Task: estimate the DFT (PBEsol) result for a trigonal YScAu2Ga2(11-20) slab [P-3m1] (slab thickness = 4.4 Å).
Answer: density of states N(E) averaged over approximately EF ± 0.2 eV 0.995 states/eV per atom

Task: estimate the DFT-LDA result for an orthorhombic MgZn2O3(110) slab [C222_1] (slab thickness = 12.9 Å) (remark: doubtful: it includes the strain energy of another functional's geometry).
Answer: γ_surf 2.1 J/m²

Q: What does SevenNet-l3i5 (machine-learned potential) give for triclinic CsPbInBrCl5 [P1]?
A: The Voigt–Reuss–Hill shear modulus is 3.78 GPa, the polycrystalline Young's modulus (Hill) is 9.83 GPa, the maximum zone-centre phonon frequency ω_max of the modelled cell is 229.2 1/cm, the mixing enthalpy with respect to P312 CsPbInCl6 and P312 CsPbInBr6 is -0.744 meV per atom, the Poisson's ratio (Hill) is 0.300 and the vL (polycrystal) is 1.997 km s⁻¹.

Q: What does DFT (PBEsol) give for a neutral vacancy on the Zn sublattice (V_Zn) (site 3 of 5) in trigonal HgZn5S6 [P3m1] (36-atom host supercell)?
A: The calculated largest gap near EF is 1.137 eV and the calculated energy gap between occupied and unoccupied states is 0.000 eV.

Q: What does r2SCAN+D3(BJ) give for Te substituting for I in LaFBrI [R3m] (1 in 7)?
A: The cell spin magnetic moment is 1 Bohr magnetons.

Q: What does PET-OMat-S (machine-learned potential) give for SrAu2ZnGa [F222]?
A: The volume is 22 Å³/atom.

Task: estimate the HSE06 hybrid DFT result for an orthorhombic Mn2Co3Al(010) slab [Cmmm] (slab thickness = 5.9 Å) (remark: doubtful).
Answer: work function 4.0 eV

Task: estimate the DFT (PBEsol) result for a neutral vacancy on the O sublattice (V_O) (site 3 of 3) in monoclinic Ca2CoTeO6 [P2_1/c] (40-atom host supercell).
Answer: cell spin magnetic moment 12 Bohr magnetons and maximum spin magnetic moment on a single atom 2.489 Bohr magnetons

Q: What does DFT (PBEsol) give for Zn at the Ga position (Zn_Ga) (next to 4 Cu, 4 Ga and 2 Pd) in orthorhombic Pd2Cu3Ga8 [Cmmm] (1/16 substitution)?
A: The density of states N(E) averaged over approximately EF ± 0.4 eV is 0.314 states/eV per atom.

Q: What does BLYP+U+D3(BJ)-ATM give for a neutral Si self-interstitial (Si_i) in orthorhombic BaUSi2O8 [Cmcm] (24-atom host supercell) (remark: doubtful: differences from other cells or methods may come from unequal k-meshes, smearings or other settings)?
A: The maximum spin magnetic moment on a single atom is 0.732 Bohr magnetons.

Task: estimate the BEEF-vdW result for Hf substituting for Zr (15-fold site) in Zr3AlC [Cmcm] (1 in 18) (remark: doubtful: it includes the strain energy of another functional's geometry).
Answer: substitution energy E_sub 0.0 eV

Task: estimate the DFT-LDA result for the (001) surface of Sn3AsTe2 [C2/m] (19.7 Å film) (remark: doubtful: it includes the strain energy of another functional's geometry).
Answer: γ_surf 0.4 J/m²

Task: estimate the DFT (PBEsol) result for S at the N position (S_N) (site 5 of 8) in triclinic Cr2TiNbN4 [P1] (1/16 substitution).
Answer: substitution energy E_sub 1.8 eV

Task: estimate the HISS result for a sheet of SiAs2.
Answer: calculated largest gap near EF 2.432 eV and calculated energy gap between occupied and unoccupied states 2.432 eV

Task: estimate the DFT (PBEsol) result for a monoclinic Be2HgZnSe4(010) slab [Cm] (slab thickness = 9.7 Å).
Answer: IP 5.6 eV

Q: What does DFT (PBEsol) give for orthorhombic Zr3Ti2NbSn2Pb [Amm2]?
A: The density of states N(E) averaged over approximately EF ± 0.4 eV is 0.724 states/eV per atom and the mixing enthalpy with respect to P-62m Zr3Ti3Sn2Pb and P-62m Zr3Nb3Sn2Pb is -18.11 meV per atom.

Q: What does DFT (PBEsol) give for orthorhombic Y3GaO [Cmcm]?
A: The density of states N(E) averaged over approximately EF ± 0.4 eV is 0.730 states/eV per atom, the Voigt–Reuss–Hill shear modulus is 51.45 GPa, the polycrystalline Young's modulus (Hill) is 128.3 GPa, the Poisson's ratio (Hill) is 0.247, the vL (polycrystal) is 5.161 km s⁻¹ and the transverse acoustic velocity vT in polycrystalline form is 2.991 km s⁻¹.

Q: What does HSE06 hybrid DFT give for Hf at the Sc position (Hf_Sc) in trigonal Sc2TiB6 [P-31m] (1/12 substitution)?
A: The substitution energy E_sub is -0.6 eV.

Q: What does r2SCAN meta-GGA give for Sr at the Ba position (Sr_Ba) in tetragonal Ba6ZrO8 [I4/mmm] (1/12 substitution)?
A: The cell parameter a is 7.583 Å, the c is 10.73 Å, the mean distance between the dopant and its 6 nearest neighbours is 2.633 Å and the relative variation of the volume per atom is -1.312 %.

Task: estimate the HISS result for I at the Se position (I_Se) (site 2 of 3) in monoclinic MgSn4Se5 [C2/m] (1/15 substitution).
Answer: density of states N(E) averaged over approximately EF ± 0.4 eV 0.124 states/eV per atom

Task: estimate the PET-OMat-S (machine-learned potential) result for Zr at the Ca position (Zr_Ca) (8-fold site) in triclinic Ca3RhZn3 [P-1] (1/12 substitution).
Answer: substitution energy E_sub 0.2 eV

Q: What does PET-OMat-S (machine-learned potential) give for monoclinic V8Co3Pd9 [Cm]?
A: The bulk elastic modulus is 157 GPa.

Task: estimate the r2SCAN meta-GGA result for In substituting for Ge (site 3 of 7) in Sn7Ge7Si2 [P3m1] (1 in 21).
Answer: cell parameter a 4.273 Å, c 28.17 Å, mean distance between the dopant and its 4 nearest neighbours 2.738 Å and relative variation of the volume per atom 0.895 %

Q: What does DFT (PBEsol) give for monoclinic Pt8GaCu7 [C2/m] (two dopants in close proximity) (remark: doubtful)?
A: The defect–defect interaction energy (negative if attractive) is 0.081 eV.